Computed values

r2SCAN ΔSCF run on quartz-type GeO2, Ge monovacancy (V(Ge)), charge -2, atom: O with 2 Ge at 1.75 to 1.91 Å, part of the defect (remark: such values missed their lab check) finished: O 1s binding energy shift with respect to the pristine bulk = -2.56 eV, initial-state contribution to the O 1s core-level shift relative to the perfect crystal = -2.30 eV, ΔEB(O 1s) due to final-state effects (vs. the pristine host) = -0.26 eV